Simulation summary

crystal & system & theory & remark & largest displacement of an atom of the sheet [Å] & net spin moment [μB] \\
\hline
one N2 molecule on free-standing monolayer 1H-MoS2 with one S vacancy in the upper face & chemisorbed & r2SCAN+rVV10 & one such state, which may not be the lowest & 0.07 & 2 \\
one H2 molecule on free-standing graphene with a six-atom hole (one ring) whose 6 rim atoms each carry one H & in its physisorption well & r2SCAN+rVV10 & - & 0.03 & 0.00 \\